First-principles data

We ran GGA-PBEsol on the (001) surface plane of NiPdSi2 (P2_1/m, no. 11) (11.7 Å thick film) and found that its density of states N(E) averaged over approximately E_F ± 0.2 eV is 0.408 states/eV per atom.

When the (001) surface plane of rutile-type WO2 (6.7 Å thick film) is calculated with GGA-PBEsol (remark: doubtful), the density of states N(E) averaged over approximately E_F ± 0.2 eV is 0.151 states/eV per atom.